{"compound": "solid Zn(ptac)2(CH4O)2 (CH4O has SMILES CO)", "system": "molecular solid, space group: P-1, formula units per primitive cell: 1", "method": "rev-vdW-DF2", "calculated density [g/cm³]": 1.574}
{"compound": "the aqueous cleavage of the Si-B bond of Si(OH)3-BH3⁻ (a cluster model of boron-doped silicon) by OH⁻", "system": "3 further explicit waters, etchant at 1 mol/L, dissociative path", "method": "ωB97M-V/C-PCM//B3LYP-D4", "remark": "this method missed its lab check; continuum solvation is poor at so high a charge", "Δ‡G at 25 °C (greatest increase from the reactants or any preceding local minimum) [kJ mol⁻¹]": 138.4, "base-10 logarithm of the per-bond Eyring rate in s⁻¹ at 25 °C and an etchant concentration of 1 mol L⁻¹": -11.4}
{"compound": "a-InGaZnO4 (low density, 5.24 g/cc)", "system": "O atom (bonded to 2 In and 1 Zn; 3.93 Å from the defect) at an O vacancy holding one H (charge +1; as H on metal; the missing O was bonded to 1 In, 2 Ga and 1 Zn; nearest metals Ga at 2.0 Å, Ga at 2.0 Å, Zn at 2.1 Å, In at 2.4 Å and Zn at 3.7 Å)", "method": "r²SCAN", "remark": "not checked against measurements; a learned potential made the glass; the structure isn't a minimum in HSE06; without the cell's charged background, about 0.2 eV higher per unit of positive charge; with the core hole its sign may differ", "initial-state chemical shift of the O 1s binding energy from its mean in the defect-free film [eV]": -0.01, "initial-state ΔBE(O 1s) vs. the same atom without the defect [eV]": 0.17}
{"compound": "pristine molybdenum (110) substrate", "system": "C atom (in C2H2; bonded to H and C, and to 3 Mo of the surface; one of 2 alike) of reacted C2H4 (split into C2H2 (on Mo) and 2 × H (on Mo)), areal coverage of 0.89 per square nanometer", "method": "r²SCAN ΔSCF on r²SCAN+rVV10 geometries", "remark": "not checked against measurements; other products may be lower", "C 1s XPS chemical shift vs. C bonded to 2 H and C in C2H4 vapor with the adsorbate-free substrate's work function added [eV]": -2.57, "C 1s BE shift due to initial-state effects (reference: C attached to 2 H and one other C in an isolated C2H4 molecule, after addition of the work function of the surface without adsorbate) [eV]": 1.48, "core-hole relaxation part of the work-function-corrected ΔEB(C 1s) w.r.t. C attached to 2 H and C in gas-phase C2H4 (adsorbate-free surface's φ added) [eV]": -4.05}